Computed values

SrNbO2N (Ima2) was studied in a calculation of effective masses (r2SCAN on HSE06's structure, without spin-orbit coupling), where its hole effective mass in the lightest direction equals 0.21 m_0, its hole effective mass in the heaviest direction equals 19.37 m_0, its separation ΔE between the top valence band and the next lower band at the hole band edge equals 1.23 eV, its smallest splitting between the lowest and next conduction bands near the conduction band minimum equals 0.26 eV, its minimum energy spacing between the highest and second-highest valence bands near the band edge equals 0.82 eV and its r2SCAN mean effective mass m* of the heavier carrier type equals 0.54 m_0.

cubic SrAu (Pm3̄m, cubic) was studied in DFT-r2SCAN, where its theoretical density equals 8.59 g/cm^3, its formation energy with respect to competing phases equals 57 meV/atom and its density of states at the Fermi level equals 0.69 per eV per atom.

Within DFT-PBEsol, Zr5Sb3As (P63/mcm) is found to have a direction-averaged CLTE (PBEsol, full QHA, T = 300 K) of 11.0 ppm/K and a PBEsol thermal expansion mode cancellation ratio −α_neg/α_pos at room temperature of 0.0 %.

tetragonal NaLiS (P4/nmm, tetragonal) was studied in DFT-HSE06, where its theoretical minimum direct band gap equals 4.28 eV.

Ti5Ru6Sb3 (R3m) was studied in r2SCAN, from the Fermi surface, where its ⟨ħω_p⟩ equals 1.79 eV.

monoclinic RbHgCrO₄ (C2/m, monoclinic) was studied in r2SCAN+rVV10, where its volume per atom equals 17.0 Å³ per atom.

orthorhombic KGe₇As₈P₃ (Pmc2₁, orthorhombic) was studied in r2SCAN, of the electrons alone, at long wavelengths, where its RI equals 2.798 and its double refraction equals 1.092.

rhombohedral BaZr(BO₃)₂ (R3̄, rhombohedral) was studied in DFT-r2SCAN, where its theoretical density equals 4.37 g/cm^3, its formation energy with respect to competing phases equals -29 meV/atom and its E_coh equals 6.89 eV atom⁻¹.

Within r2SCAN+rVV10, LiIn3Bi (Cm) is found to have a spectral width of the hyperbolic region of 0.00 eV, a C* of 1, a CIE 1976 lightness (L*) of 89, a red–green coordinate a* of 1, a CIELAB b* of 0.00 and a minimum plasma frequency over polarization directions of 4.07 eV.

Within DFT-r2SCAN, orthorhombic HfOsSi (Pnma, orthorhombic) is found to have a volume per atom of 15.8 Å³ per atom.

monoclinic BaSnS₂ (P2₁/c, monoclinic) was studied in r2SCAN, of the electrons alone, at long wavelengths, where its RI equals 2.506 and its double refraction equals 0.112.

Within HSE06+D3, α-PbO (P4/nmm, tetragonal) is found to have a net magnetic moment μ of 0.00 μB/atom.

Within DFT-r2SCAN, cubic CsK₂Sb is found to have a theoretical density of 3.43 g/cm^3, a formation energy with respect to competing phases of -25 meV/atom and an E_coh of 1.80 eV atom⁻¹.

Within r2SCAN+rVV10, NaLiBe2F6 (C2/c) is found to have a min. optical phonon freq. (Γ point) of 96 cm⁻¹ and a highest Γ-point phonon frequency including LO–TO splitting of 1068 cm⁻¹.

Within DFT-r2SCAN, MgMnSeS (Pmm2) is found to have a net magnetic moment μ of 0.00 μB/atom.

Within r2SCAN+rVV10, rhombohedral BiInSe₂S (R3m, rhombohedral) is found to have a theoretical density of 6.53 g/cm^3, a formation energy with respect to competing phases of 24 meV/atom and an E_coh of 3.30 eV atom⁻¹.

Within isotropic Eliashberg theory in r2SCAN, tetragonal HfCuSi₂ (P4/nmm, tetragonal) is found to have a r2SCAN-based critical temperature within the isotropic Migdal–Eliashberg formalism of 0.2 K.

Within DFT-PBEsol, cubic BaNbO₃ is found to have a theoretical density of 6.84 g/cm^3 and a density of states at the Fermi level of 0.24 per eV per atom.

monoclinic Rb₂(NO₂)I (Cm, monoclinic) was studied in DFT-r2SCAN, where its ε∞ (r2SCAN) equals 2.42.

Within DFT-r2SCAN, AuCl (Cmme) is found to have a hole effective mass in the heaviest direction of 1.39 m_0, a separation ΔE between the top valence band and the next lower band at the hole band edge of 1.23 eV, a smallest splitting between the lowest and next conduction bands near the conduction band minimum of 1.26 eV, a minimum energy spacing between the highest and second-highest valence bands near the band edge of 1.16 eV, a r2SCAN max(me*, mh*) over all directions of 1.87 m_0 and a greater of the electron and hole DOS masses m_DOS in r²SCAN of 1.51 m_0.

Within DFT-r2SCAN, orthorhombic Zr₂MoO₆F₂ (Cmm2, orthorhombic) is found to have an electronic dielectric constant of 4.59.

cubic Li₂CaHg (Fm3̄m, cubic) was studied in r2SCAN+rVV10, for the best-conducting or the mean polarisation (remark: above a zero of ε1 at 2.78 eV that is too damped to count), where its lowest plasmon excitation energy (polarization-averaged or polarized along the best-conducting direction) equals 7.04 eV.

Within DFT-r2SCAN, CuGaO2 (Pna21) is found to have a ΔEf of -1.34 eV atom⁻¹.

Within PBE with independent particles and HSE06's gap, at long wavelengths, orthorhombic LiCuHfSe₃ (Cmc2₁, orthorhombic) (gap: HSE06, wavelength: 589, thickness: 500) is found to have a zero-frequency IPA refractive index n(0) of 3.00 and a Δn(ω→0) in the IPA of 0.455.